Simulation summary

InGaZnO4 in P2/m, Mg on Zn's site next to N on O's site, with its cations ordered, on the O site with 2 Ga + 2 Zn neighbours at a mean 2.03 Å, net spin 1 μB at charge +2 and 0 μB at charge +1, in a metastable form at charge +2 by HSE06 (remark: one charge is never the lowest (negative U); the pair isn't bound at some charges) -> total mass-weighted distortion ΔQ (+2/+1) 2.71 amu^½ Å, largest atomic displacement between the +2 and +1 charge states 0.19 Å
monoclinic hafnium oxide in P2_1/c, no. 14, Lu-vacancy pair (Lu_{Hf}–V_{O}), 3-coordinate O site, mean O–Hf bond length 2.08 Å, spin-only moments 0 μB (charge -1) and 1 μB (charge -2) by HISS (remark: the pair isn't bound at some charges) -> total mass-weighted distortion ΔQ (-1/-2) 2.10 amu^½ Å, largest atomic displacement between the -1 and -2 charge states 0.12 Å
α-Al2O3 in R-3c, vacancy of O next to a vacancy of O, net spin 0 μB at charge +2 and 1 μB at charge +1 by HISS -> total mass-weighted distortion ΔQ (+2/+1) 1.47 amu^½ Å, largest atomic displacement between the +2 and +1 charge states 0.13 Å
In vacancy near the interface of HfO2 on an In-terminated InAs(001) surface, 6.7 Å into the InAs from interface 2, the lower cation-terminated (001) face of InAs against HfO2, at a site bonded to 4 As by HSE06 (remark: one site in one model; one charge is only metastable; the defect moves or rebonds away from this site; a broken-symmetry spin state; this method missed its lab check; includes rebonding) -> mass-weighted distortion ΔQ (0/-1) 22.6 amu^½ Å
ordered Hf0.5Zr0.5O2 in Pc, no. 7, vacancy-vacancy pair (V_{O}–V_{O}), O sites coordinated by 2 Hf + 2 Zr (mean bond 2.19 Å) and by 2 Hf + 2 Zr (mean bond 2.19 Å), magnetic moment 0 μB for q = 0 and 1 μB for q = -1, q = 0 in its metastable geometry by HSE06 (remark: one charge is never the lowest (negative U)) -> total mass-weighted distortion ΔQ (0/-1) 1.93 amu^½ Å, largest atomic displacement between the 0 and -1 charge states 0.11 Å
bixbyite In2O3 in Ia-3, Rh on In's site, on the In site with 6 O neighbours at a mean 2.18 Å, net spin 2 μB at charge +2 and 1 μB at charge +1 by r²SCAN -> total mass-weighted distortion ΔQ (+2/+1) 1.40 amu^½ Å, largest atomic displacement between the +2 and +1 charge states 0.10 Å
zinc-blende GaAs in F-43m, interstitial Fe, net spin 4 μB at charge +2 and 3 μB at charge +1, in a metastable form at charge +1 by HSE06 -> total mass-weighted distortion ΔQ (+2/+1) 2.09 amu^½ Å, largest atomic displacement between the +2 and +1 charge states 0.12 Å
alpha-germanium, C-C pair (C_{Ge}–C_{Ge}), spin-polarized, total moment 1 μB at charge state -1 and 0 μB at charge state -2 by r²SCAN (remark: the spin is unsure; the pair isn't bound at some charges; one charge would lose its carrier to a band) -> total mass-weighted distortion ΔQ (-1/-2) 1.29 amu^½ Å, largest atomic displacement between the -1 and -2 charge states 0.15 Å
4H-silicon carbide, Ge-Si pair (Ge_{Si}–Si_{C}), at the h site of Si and the k site of C, spin moment 1 μB in charge state +1 and 0 μB in charge state 0 by HSE06 (remark: the same atoms are lower as another defect) -> total mass-weighted distortion ΔQ (+1/0) 0.76 amu^½ Å, largest atomic displacement between the +1 and 0 charge states 0.05 Å
interstitial O near the interface of Al2O3 on Al0.25Ga0.75N(0001), 3.8 Å into the amorphous Al2O3 from interface 1, the Ga face, (0001), of Al0.25Ga0.75N against Al2O3, bonded to 2 Al + 1 O at charge 0, bonded to 3 Al at charge -2 by HSE06 (remark: one site in one model; this method missed its lab check; includes rebonding) -> mass-weighted distortion ΔQ (0/-2) 10.0 amu^½ Å
wurtzite gallium nitride, In-vacancy pair (In_{Ga}–V_{Ga}), spin-polarized, total moment 2 μB at charge state +1 and 3 μB at charge state 0 by DD-r2SCAN (remark: the same atoms are lower as another defect; may be a broken-symmetry spin state; the spin is unsure) -> total mass-weighted distortion ΔQ (+1/0) 2.09 amu^½ Å, largest atomic displacement between the +1 and 0 charge states 0.23 Å
diamond cubic silicon, Bi-Pt pair (Bi_{Si}–Pt_{Si}), spin-polarized, total moment 0 μB at charge state +1 and 1 μB at charge state 0 by r²SCAN (remark: the spin is unsure) -> total mass-weighted distortion ΔQ (+1/0) 7.23 amu^½ Å, largest atomic displacement between the +1 and 0 charge states 0.34 Å
rhombohedral perovskite lanthanum aluminate, N dopant on an O site (N_{O}), M_tot = 0 μ_B at q = +3, M_tot = 1 μ_B at q = +2, metastable state at q = +2 by HSE06 (remark: it has rearranged away from the named sites; one charge is never the lowest (negative U)) -> total mass-weighted distortion ΔQ (+3/+2) 3.32 amu^½ Å, largest atomic displacement between the +3 and +2 charge states 0.31 Å
sinoite (disilicon dinitride oxide), Ni dopant on a Si site (Ni_{Si}), spin-polarized, total moment 5 μB at charge state +1 and 4 μB at charge state 0 by HISS (remark: the spin is unsure) -> total mass-weighted distortion ΔQ (+1/0) 1.60 amu^½ Å, largest atomic displacement between the +1 and 0 charge states 0.13 Å
anatase (titanium dioxide), Cr dopant on a Ti site (Cr_{Ti}), spin-polarized, total moment 2 μB at charge state 0 and 3 μB at charge state -1 by HISS -> total mass-weighted distortion ΔQ (0/-1) 1.72 amu^½ Å, largest atomic displacement between the 0 and -1 charge states 0.14 Å
C-type yttrium oxide, Zr dopant on an Y site (Zr_{Y}), Y site with O coordination number 6 and average bond distance 2.28 Å, supercell moment 1 μB for charge 0, 0 μB for charge -1, metastable atomic arrangement for charge -1 by HSE06 -> total mass-weighted distortion ΔQ (0/-1) 2.84 amu^½ Å, largest atomic displacement between the 0 and -1 charge states 0.14 Å
interstitial O near the interface of amorphous HfO2 on amorphous In2O3, 1.1 Å into the amorphous In2O3 from interface 2, bonded to 2 In + 1 O at charge +2, bonded to 1 Hf + 3 In at charge -2 by HSE06 (remark: one site in one model; one charge is only metastable; the glass itself may hold the carrier; includes a wider rearrangement of the stack; the defect moves or rebonds away from this site; not converged with the cell's size; this method missed its lab check; includes rebonding) -> mass-weighted distortion ΔQ (0/-1) 11.0 amu^½ Å
α-quartz silica in P3_221, no. 154, Zr-vacancy pair (Zr_{Si}–V_{O}), spin-polarized, total moment 1 μB at charge state +1 and 0 μB at charge state 0 by DD-r2SCAN (remark: one charge is never the lowest (negative U)) -> total mass-weighted distortion ΔQ (+1/0) 2.50 amu^½ Å, largest atomic displacement between the +1 and 0 charge states 0.30 Å
hexagonal La2O3 in P-3m1, Sb on La's site, net spin 0 μB at charge +2 and 1 μB at charge +1, in a metastable form at charge +1 by r²SCAN (remark: one charge is never the lowest (negative U)) -> total mass-weighted distortion ΔQ (+2/+1) 6.77 amu^½ Å, largest atomic displacement between the +2 and +1 charge states 0.75 Å
wurtzite aluminum nitride in P6_3mc, no. 186, Pt dopant on an Al site (Pt_{Al}), spin-polarized, total moment 3 μB at charge state 0 and 2 μB at charge state -1 by HSE06 -> total mass-weighted distortion ΔQ (0/-1) 2.12 amu^½ Å, largest atomic displacement between the 0 and -1 charge states 0.16 Å
La-on-Al substitutional defect near the amorphous Al2O3/amorphous InGa3Zn2O8 heterointerface, distance to interface 1 = 0.4 Å, in a-InGa3Zn2O8, O coordination number 5 by HSE06 (remark: one site in one model; a metastable level; the glass itself may hold the carrier; includes a wider rearrangement of the stack; involves a charge at which the stack's own anions bond to each other; not converged with the cell's size; includes rebonding) -> mass-weighted distortion ΔQ (+2/+1) 20.6 amu^½ Å
Zn-on-Hf substitutional defect near the amorphous HfO2/amorphous InGaZn4O7 heterointerface, distance to interface 2 = 1.0 Å, in a-HfO2, O coordination number 7 by HSE06 (remark: one site in one model; a metastable level; includes a wider rearrangement of the stack; involves a charge at which the stack's own anions bond to each other; not converged with the cell's size; this method missed its lab check; includes rebonding) -> mass-weighted distortion ΔQ (+2/+1) 29.9 amu^½ Å
zinc-blende Si0.5Ge0.5 in F-43m, no. 216, Ga-H pair (Ga_{Si}–H_{i}), ordered-alloy cell, spin magnetization 1 μB with defect charge -1 and 0 μB with defect charge -2, defect charge -1 taken in a metastable atomic arrangement by HISS (remark: one charge is never the lowest (negative U); the pair isn't bound at some charges) -> total mass-weighted distortion ΔQ (-1/-2) 2.27 amu^½ Å, largest atomic displacement between the -1 and -2 charge states 0.22 Å
rutile GeO2 in P42/mnm, Y on Ge's site, net spin 2 μB at charge +1 and 1 μB at charge 0 by HSE06 -> total mass-weighted distortion ΔQ (+1/0) 2.48 amu^½ Å, largest atomic displacement between the +1 and 0 charge states 0.15 Å
wurtzite ZnO in P63mc, Ga on Zn's site next to a vacancy of O, net spin 0 μB at charge +3 and 1 μB at charge +2, in a metastable form at charge +2 by DD-r2SCAN (remark: one charge is never the lowest (negative U); the pair isn't bound at some charges) -> total mass-weighted distortion ΔQ (+3/+2) 5.91 amu^½ Å, largest atomic displacement between the +3 and +2 charge states 0.40 Å
C in Fd-3m, Mn on C's site, net spin 1 μB at charge 0 and 0 μB at charge -1 by HISS -> total mass-weighted distortion ΔQ (0/-1) 0.16 amu^½ Å, largest atomic displacement between the 0 and -1 charge states 0.01 Å
interstitially incorporated H close to where an amorphous SiO2 film meets a single layer of MoS2, depth of 7.7 Å in amorphous SiO2 from interface 2, 1 O neighbor(s) in charge state +1, 1 Si neighbor(s) in charge state -1 by HSE06+D3(BJ) (remark: one site in one model; one charge is only metastable; this method missed its lab check; includes rebonding) -> mass-weighted distortion ΔQ (+1/0) 10.4 amu^½ Å